Calculated properties

Calculations on an I atom (bonded to Si, and to Al of the surface; one of 2 alike) of intact adsorbed SiH2I2 on adsorbate-free Al(111) (surface coverage 0.91 nm⁻²) with r2SCAN on r2SCAN+rVV10 geometries yield a ground-state partial charge on I from Bader analysis of -0.62 e, a net Bader charge of the core-ionized iodine atom, core-hole charge included of -0.07 e and an adsorbate Bader electron gain in the core-hole state (overstates charge transfer) of 0.49.
Calculations on I trapped at a vacancy of O in IrO2 [P42/mnm] (I next to 4 Ir and 6 O) with r2SCAN yield a Bader charge on I of 0.62 e and a volume of the I atom's Bader basin of 18.5 Å3.